With HSE06, we obtain for Sr$_2$ScPO$_2$ (I4/mmm, #139) a calculated E$_{gap}$ of 0.19 eV.